{"compound": "β-Mn-type Al2Mo3C(110) slab", "method": "r2SCAN meta-GGA", "WF [eV]": 4.35}
{"compound": "Zr2YN3", "space_group": "I4/mmm", "method": "r2SCAN meta-GGA", "r2SCAN Fermi-surface spread of the superconducting gap Δk, including any spin-orbit correction [%]": 38, "clean-limit London penetration depth (r2SCAN, with any spin-orbit correction) [nm]": 41, "r2SCAN superconducting coherence length in the clean limit, including any spin-orbit correction [nm]": 85, "product λ⟨ω²⟩ of EPC constant and mean square phonon frequency in r2SCAN, with any SOC correction [meV²]": 961, "ω_log (r2SCAN, with any SOC correction) [meV]": 29.0, "clean-limit depairing current density [MA/cm²]": 71}